Computed values

## NH$_3$* + Br* → NH$_2$* + HBr* on Mo(110) predosed to 6.2 Br per nm², slab area 1.12 × 10⁻¹⁴ cm² per cell
rev-vdW-DF2 results
remark: not checked against measurements
reaction energy with each species adsorbed separately: 1.62 eV

## clean (001)-oriented slab of monoclinic HfO$_2$, etch step HBr(g) → Br (on 2 Hf) + H (on 1 O) (HBr splitting its H-Br bond, starting over Hf and O), periodic surface cell, 1.06 nm² in area
ωB97M-V//r2SCAN+rVV10 results
remark: not checked against measurements; the surface is metastable, as it has a lower form
reaction energy referenced to the separated reactants: -1.73 eV

## CuAl$_2$ in I4/mcm, free-standing 0.75 nm thick (101) film, 12-atomic-layer slab, both surfaces Al-terminated, unrelaxed spacing of 0.34 Å to the subsurface Cu layer, ordered H adlayer (4.3 atoms/nm²) on the top surface, T = 300 K, transport along [010]
PBEsol on rescaled r2SCAN geometries results
remark: not checked against measurements
Sharvin conductance per width G$_{Sh}$/W at a Fermi-level offset of -0.2 eV: 5.45 G₀/nm
Sharvin conductance per width G$_{Sh}$/W at a Fermi-level offset of -0.1 eV: 4.74 G₀/nm
Sharvin conductance per width G$_{Sh}$/W at a Fermi-level offset of +0.1 eV: 5.51 G₀/nm
Sharvin conductance per width G$_{Sh}$/W at a Fermi-level offset of +0.2 eV: 5.52 G₀/nm

## bare NiAl(110) surface, surface Al atom (bonded to 6 Ni and 4 Al, and to N of the adsorbate; 0.1 Å above the adsorbate-free surface's top heavy atom; one of 2 alike) beside intact adsorbed NH, θ = 1.08 nm⁻²
r2SCAN+rVV10 results
Al-Ni bond length (min): 2.45 angstrom
longest Al–Ni bond length: 2.61 angstrom
minimum Al–Al bond length: 2.84 angstrom
largest bond length d(Al–Al): 2.96 angstrom
distance from surface Al to the bonded N atom of the adsorbate: 1.88 angstrom

## an O vacancy in amorphous InGaZnO4 (cooled at 270 K/ps), Fermi level at the conduction band minimum, against ½O2
DD-PBE0 results
remark: a learned potential made the glass; not checked against measurements
standard deviation across samples of the minimum formation energy over all sites, charge +2: 0.27 eV
standard deviation across samples of the minimum formation energy over all sites, charge 0: 0.23 eV

## amorphous GaZnO_x (Ga/Zn = 1/1), O vacancy (charge +1; the missing O was bonded to 1 Ga and 2 Zn; nearest metals Ga at 1.5 Å, Zn at 2.1 Å, Zn at 2.2 Å, Ga at 2.9 Å and Ga at 3.2 Å)
LAK on r2SCAN geometries results
remark: not checked against measurements; a learned potential made the glass; this form is never the stable one in HSE06
standard deviation of the full EPR spectrum due to In, Ga and H hyperfine splittings: 45.0 mT
overall ESR hyperfine broadening from In, Ga and H nuclei (standard deviation σ, single dominant nucleus excluded): 1.1 mT
spin-density participation ratio normalised to a cell of about 160 atoms: 0.046

## β-Ga$_2$O$_3$ in C2/m, N incorporated on the O sublattice, at the O site with 3 Ga neighbors (average distance 1.91 Å), spin moment 0 μB in the +3 charge state and 1 μB in the +2 charge state, with the +3 charge state in a metastable structure
HISS results
remark: one charge is never the lowest (negative U); a lower electronic state was found; the host also self-traps holes; such values missed their lab check
vertical absorption energy for exciting a valence band electron to the defect at charge +3: 2.87 eV

## a (100) superlattice of rutile TiO2 and SnO2, 5 and 1 cation planes in turn, stress-free, space group P2/m, the ideal rutile cell's axes
r2SCAN+rVV10 results
remark: not checked against measurements; the rutile cell can't hold a distortion that may lower it; functionals disagree on whether it's polar; undoped rutile TiO2 comes out much too soft
formal-charge ionic polarization: 0.0 μC/cm²

## CH$_2$C(C)CC* → CH$_2$CCC* + C* on Ru(0001)
harmonic transition-state theory on rev-vdW-DF2 results
remark: this method missed its lab check on barriers
lg(k$_{fwd}$/s⁻¹) at 200 °C: 0.9
lg(k$_{fwd}$/s⁻¹) at 300 °C: 3.1
lg(k$_{fwd}$/s⁻¹) at 400 °C: 4.7
log10 k$_b$ (s⁻¹ per site, unit coverages) at 300 °C: 0.9

## (Dy, F) co-doped anatase TiO$_2$ (1 Dy_Ti + 1 F_O in 8 f.u.), T = 0 K, single domain, strain fixed at the zero-stress geometry, most favorable configuration found, SG Cm, ideal anatase cell axes, a ≤ b
r2SCAN+rVV10 with PBEsol's Born charges and ε∞ results
remark: this method missed its lab check; the anatase cell is probably only metastable; a very soft mode makes the permittivity uncertain along one axis; functionals disagree over twofold along one direction; the cell is polar, so this may be a frozen ferroelectric's response
average static dielectric constant: 85.0
ε$_a$(0): 40.9
ε$_b$(0): 190
zero-frequency relative permittivity for E ∥ c: 23.7

## amorphous InGaO_x (In/Ga = 1/5), Ga atom (bonded to 5 O at 1.88 to 1.93 Å), defect-free quenched configuration #1
HSE06 on r2SCAN geometries results
remark: such values missed their lab check; a learned potential made the glass
⁷¹Ga C_Q: -12.7 MHz

## Ir(C$_2$H$_5$)F$_5$* → IrF$_5$* + C$_2$H$_5$* on Al/Ir-terminated IrAl(110)
rev-vdW-DF2 results
remark: this method puts whole depositions too far uphill
reaction energy with each species adsorbed separately: -1.16 eV

## gaseous InH2(NHMe), name: dihydrido(methylamido)indium
binary-encounter-Bethe (BEB) theory on Hartree-Fock orbitals with an ωB97M-V threshold results
remark: not checked against measurements
total EI cross section (70 eV): 10.3 Å²
total EI cross section (100 eV): 10.0 Å²
total EI cross section (200 eV): 8.14 Å²
total EI cross section (500 eV): 4.92 Å²
total EI cross section (1000 eV): 3.03 Å²

## diamond-cubic Ge in Fd-3m, substitutional vanadium dopant, defect conc. 1E20/cm3, q = -1, 2 unpaired e⁻, excl. free-carrier scattering
HSE06 (partly with r2SCAN force constants) + T-matrix and Boltzmann transport results
remark: the same calculation in r2SCAN missed its lab check on dopants that give free carriers; leaves out scattering by the defect's spin or reorientation; from a small supercell, whose images affect the defect strongly
average phonon-defect relaxation rate 1/τ at 0.5 THz, mass mismatch only: 0.00093 ns⁻¹
average phonon-defect relaxation rate 1/τ at 1 THz, mass mismatch only: 0.016 ns⁻¹
average phonon-defect relaxation rate 1/τ at 1.5 THz, mass mismatch only: 0.10 ns⁻¹
average phonon-defect relaxation rate 1/τ at 2 THz, mass mismatch only: 0.74 ns⁻¹
average phonon-defect relaxation rate 1/τ at 3 THz, mass mismatch only: 3.7 ns⁻¹
average phonon-defect relaxation rate 1/τ at 4 THz, mass mismatch only: 3.0 ns⁻¹

## non-crystalline Al$_2$O$_3$ with 7.2 surface OH groups per square nanometer, reaction [C4H10N]* + MoO2Cl2 → Cl* + [C4H10N]MoO2Cl* at a full inhibitor layer of butylamine (bound by BuNH2 + OH* → C4H10N* + H2O; 3.6 per nm²), less one molecule per cell,, 1.11 nm² of surface per supercell
r2SCAN+rVV10 results
remark: not checked against measurements; an unconfirmed saddle; one patch of a glass that a learned potential made; other bonds change too; the slab has a lower form
E$_{TS}$ relative to the separated reactants: 0.01 eV
activation energy E$_a$ referenced to the adsorbed state: 1.37 eV

## CsCl-type YCu, geometry optimized at the r²SCAN level
PBEsol + Boltzmann transport with a constant mean free path results
remark: the same calculation in r2SCAN missed its lab check
ordinary R$_H$ at 295 K (low-field limit, negative if electron-like): 1.38 ×10⁻¹⁰ m³/C

## polar orthorhombic (Pca21) HfO2 with Sc on 6.25% of the cation sites and compensating vacancies on 1.56% of the O sites, stress-free, one quasi-random Hf30Sc2O63 cell
r2SCAN+rVV10 results
effective coordination number of scandium: 6.2
mean bond length at Sc sites: 2.136 angstrom
effective coordination number of hafnium: 6.7
mean bond length at Hf sites: 2.128 angstrom
effective coordination number of oxygen: 3.4
mean bond length at O sites: 2.128 angstrom

## Si-Ge oxidation reaction of SiH$_2$(OH)-Ge(GeH$_3$)$_3$ (a molecular model of SiGe) with aqueous peroxyacetic acid, stepwise oxidation mechanism, 3 additional explicit waters, etchant concentration 1 mol/L
PBE0-D3(BJ)/SMD//B3LYP-D4 results
remark: this method missed its lab check
ΔG(separated reactants → reactant complex) at 25 °C: 14.6 kJ mol⁻¹
free-energy difference at 25 °C (first intermediate, an adduct, minus separated reactants): 63.1 kJ mol⁻¹
relative Gibbs energy of the adduct INT2 (25 °C, separated reactants as zero): 35.8 kJ mol⁻¹
Gibbs energy of the third transition state relative to the separated reactants (Si-O forms, Ge-O forms, Si-Ge breaks and O-O breaks, 25 °C): 62.9 kJ/mol
Gibbs free energy of the product complex relative to the separated reactants at 25 °C: -412.8 kJ mol⁻¹

## amorphous SiO2 with one OH group to six Si (modelled as Si36O75H6), reaction Si-O + HCl → Si-Cl + H-O of one molecule with one Si-O bond, at one 1.61 Å bond picked for a low product, with the attacked Si bonded to 4 O, and the leaving O to 2 Si at an angle of 141° to the bond
PBE0-D3(BJ) on r2SCAN+rVV10 geometries results
remark: not checked against measurements; the glass is a bond-switching model
ΔE(free molecule + empty glass → pre-reaction complex): -0.19 eV

## gaseous Mo(CH3)Cl4
ωB97X-D3(BJ) results
permanent electric dipole moment (μ): 2.07 D

## amorphous Al2O3 between TiN(001) electrodes, model's only Al atom bonded to three O and one N in the amorphous Al2O3 in a stack
PBEsol on r2SCAN geometries results
remark: atoms' shifts narrowly missed their lab check; one small model of the interface; the stack has a lower, rebuilt form; the shift's zero is unsure by a few tenths of an eV; the frozen core made Al's shifts 12% off in test molecules
initial-state Al 2p binding-energy shift (relative to the mean line 3 to 5.5 Å from the metal in the amorphous Al2O3): -0.45 eV

## orthorhombic Hf$_{0.5}$Zr$_{0.5}$O$_2$ capacitor with W(001) electrodes and 6.0 excess oxygen atoms per nm², Hf atom (bonded to 6 O at 1.95 to 2.74 Å and 1 F at 2.23 Å; bonded to the added F; 3.2 Å into the orthorhombic Hf0.5Zr0.5O2 from the electrode's outer plane that the polarization points away from) at F on O's site (1.9 Å into the orthorhombic Hf0.5Zr0.5O2 from the electrode's outer plane that the polarization points away from) in a stack
LAK ΔSCF on r2SCAN geometries results
remark: atoms' shifts narrowly missed their lab check; one small model of the interface; the stack has a lower, rebuilt form; the shift's zero is unsure by a few tenths of an eV; the frozen core made Hf's shifts 21% too large in test molecules
core-level Hf 4f binding-energy shift (relative to the mean line 3 to 5.5 Å from the metal in the orthorhombic Hf0.5Zr0.5O2 without the defect): -0.09 eV

## C in Fd-3m, substitutional Pt dopant, defect conc. 1E20/cm3, q = -1, 3 unpaired e⁻, excl. free-carrier scattering
r2SCAN + T-matrix and Boltzmann transport results
remark: this method missed its lab check on dopants that give free carriers; leaves out scattering by the defect's spin or reorientation
average rate of phonon scattering by defects at 4 THz: 160 ns⁻¹
average rate of phonon scattering by defects at 6 THz: 140 ns⁻¹
average rate of phonon scattering by defects at 8 THz: 48 ns⁻¹
average rate of phonon scattering by defects at 12 THz: 48 ns⁻¹
average rate of phonon scattering by defects at 16 THz: 110 ns⁻¹
average rate of phonon scattering by defects at 24 THz: 120 ns⁻¹

## gas-phase ion-pair formation e⁻ + AgCl(CNMe) → AgCl⁻ + CNMe⁺ + e⁻, CNMe: methyl isocyanide
PBE0-D3(BJ)//ωB97X-D3(BJ) results
remark: not checked against measurements
E$_{th}$ (thermochemical, 0 K): 11.34 eV